Formula; Space group; Case; Functional; Result; observed
D022 TaAl3; I4/mmm, no. 139; -; PBEsol; formation energy from the elements -0.32 eV/atom; formation enthalpy -95.3 kJ/mol (298 K, Knudsen effusion mass spectrometry)
CuCo2Ni; I4/mmm; -; SevenNet-l3i5 (machine-learned potential); formation energy from the elements 0.05 eV/atom; -
hexagonal TiMoSe4; P-6m2, no. 187; +1% uniaxial strain along [0001]; PBE+D3(BJ); "cell length a 3.352 Å; c-axis lattice parameter 12.59 Å; theoretical density 6.227 g/cm^3; mean NN distance 2.540 Å; minimum distance from Ti to its nearest neighbors 2.539 Å; maximum first-shell bond length around titanium 2.539 Å"; -
rhombohedral Dy5Co2B6; R-3m, no. 166; -; PBE; volume per atom 15.0 A^3/atom; -
Ca2FePd2Sb4; I4/mmm; -; PBE; net spin moment 0.00 Bohr magnetons per atom; -
orthorhombic Zn4S2SeTe; Pmm2, no. 25; -2% biaxial strain in the (010) plane; PBEsol; average electron effective mass 0.13 m₀; -
AgIn; R-3m; -; PBEsol; volume per atom 20.0 A^3/atom; -
SnCl2; -; 2D sheet; PET-MAD-S 1.6 (machine-learned potential); in-plane ⟨Y2D⟩ 17.29 N/m; -